Simulation summary

Compound  Space group  System  Theory  Calculated band gap Eg [eV]
cubic ordered Ta0.5Nb0.5W  No. 225  (1 1 0) face, 6.8 Å film  HISS  0.00
tetragonal Al4 Rh5 Zr1  No. 123  (1 1 0) face, 8.4 Å film  HISS  0.00
monoclinic Cl1 Cu1 In2 Se3  No. 8  (0 1 0) face, 4.1 Å film  HSE06  1.77
CaSc2Zn9  C2/m  (100) surface, 8.5 Å film  PBEsol  0.00